First-principles data

1. Ga1 Ni4 Pt4 in I4/mmm, (110) face, 11.1 Å thick layer: PBEsol+DMFT calculated bandgap energy 0.0 eV
2. titanium orthosilicate (TiSiO4) in F-43m, neutral H interstitial, calculated in a cell of 24 atoms: DFT (PBEsol) net μ_spin per cell 1 μB, largest atomic spin magnetic moment 0.918 μB
3. Ge4 N3 Sc10 in I4/mmm, neutral Ge vacancy defect (12-fold site), 34-atom supercell, referenced to the pure elements: OFR2 (remark: doubtful: it includes the strain energy of another functional's geometry) defect formation enthalpy ΔHf 3.8 eV
4. ordered Y2Co2In0.5Ga0.5 in C2: MACE-MPA-0 (machine-learned potential) bulk modulus K 80 GPa
5. 3R-gallium monoselenide, W-on-Se substitution (site 1 of 2), substituted fraction x = 1/14: DFT-LDA net μ_spin per cell 2 μB, largest atomic spin magnetic moment 1.719 μB
6. Al8 Mo3 in C2/m, Re-on-Mo substitution (12-fold site), substituted fraction x = 1/9: r2SCAN+SOC (remark: doubtful: it includes the strain energy of another functional's geometry) ΔE_sub 0.8 eV
7. Co1 Cu6 Ni1 in R3m, (11-20) face, 6.2 Å thick layer: r2SCAN meta-GGA calculated bandgap energy 0.0 eV
8. MgFeAlO4 in Imma, Cl substituting for O (next to 2 Al, 1 Fe and 1 Mg), 1 in 16: PBEsol+U (remark: doubtful: the moment doesn't fit the electron count, so bands are partly filled on this k-mesh) net μ_spin per cell 0.594 μB, largest atomic spin magnetic moment 4.234 μB
9. C3 Hf2 Si1 W2 in P63/mmc, P-on-C substitution (next to 6 W), 5.56% P doping: r2SCAN meta-GGA cell length a 3.197 angstrom, cell length c 23.43 angstrom, average distance from the dopant site to its 6 nearest neighbors 2.479 angstrom, change in cell volume per atom 1.950 %
10. palladium monoselenide (PdSe) in P42/m: DFT (PBEsol) cell length a 6.713 angstrom, cell length c 6.913 angstrom; vs observed: a = 6.73, c = 6.91 Å (B34)
11. Bi1 Ru1 Sb1 in P21/c, (010) face, 10.2 Å thick layer: r2SCAN meta-GGA workfunction 4.6 eV
12. Br1 Cs2 I5 K4 in Amm2: AM05 (remark: doubtful: it includes the strain energy of another functional's geometry) ΔEf -1.6 eV/atom
13. Al1 Ti2 W1 in P4/mmm, (110) face, 6.8 Å thick layer: r2SCAN+rVV10 average DOS within approximately ±0.2 eV of the Fermi level 1.155 states/eV per atom
14. As2 Co1 Rh1 S2 in P21: DFT (PBEsol) frequency of the highest optical mode at Γ in the computed cell 389.1 cm-1, median photon energy of the optical transitions 2.845 eV, mixing enthalpy with respect to P213 RhAsS and P213 CoAsS 15.44 meV per atom
15. Mo1 N1 Nb1 in P4/nmm: r2SCAN meta-GGA calculated bandgap energy 0.0 eV
16. In1 Mg1 Ni1 in Pnma, (010) face, 10.7 Å thick layer: rev-vdW-DF2 (remark: doubtful: it includes the strain energy of another functional's geometry) E_surf 1.1 J/m²